Calculations on Y$_4$RuNi$_3$ in #139 (I4/mmm ordering, 42% unlike pairs) with r2SCAN+rVV10 yield a volume of 19.0 Å^3/atom.

With r2SCAN, we obtain for MgPtNiIn in #216 a formation energy per atom of -0.48 eV per atom.